Computed values

baddeleyite-type hafnium(IV) oxide, Sc–Si defect pair (Sc(Hf)–Si(Hf)), charge 0, spin 1/2, about C1 symmetry, nucleus: Sc with 6 O at 2.05 to 2.27 Å, part of the defect, 3.04 Å from the atom with the most spin; hybrid DFT (HSE06) (remark: a lower, rearranged state exists); net spin on the atom (in its Voronoi cell) 0.002 electrons
4H-carborundum, S–vacancy defect pair (S(C)–V(Si)), 4H polytype, charge 0, spin 1, on the hexagonal site of C and the hexagonal site of Si, about Cs symmetry, nucleus: Si with 4 C at 1.83 to 1.90 Å, 1.83 Å from the atom with the most spin, mean of 2 alike; hybrid DFT (HSE06); net spin on the atom (in its Voronoi cell) 0.001 electrons; net s spin on the atom (in its PAW sphere) -0.003 electrons; net p spin on the atom (in its PAW sphere) -0.007 electrons; net d spin on the atom (in its PAW sphere) 0.007 electrons